DFT results

Compound; System; Functional; Remark; m_opt,∥c (undoped host, RBA, matched electron concentration) [mₑ]; in-plane (⊥ c) electron optical mass for the rigid-band host at equal carrier concentration [mₑ]
hexagonal GaN (P63mc) with Hf substituting for 6.25% of the Ga atoms (2.7×10²¹ cm⁻³); without spin-orbit coupling, periodic arrangement of neutral dopant atoms, undoped bulk r2SCAN cell dimensions; DFT-r2SCAN; the same calculation in HSE06 missed its lab check; 0.593; 0.663
cerium-doped α-Ga2O3, R-3c, with Ce substituting for 1.56% of the Ga atoms (6.5×10²⁰ /cm³); without spin-orbit coupling, periodic arrangement of neutral dopant atoms, undoped bulk r2SCAN cell dimensions; DFT-r2SCAN; "the same calculation in HSE06 missed its lab check; dopant states pin the Fermi level, so the carrier count is an estimate"; 0.309; 0.300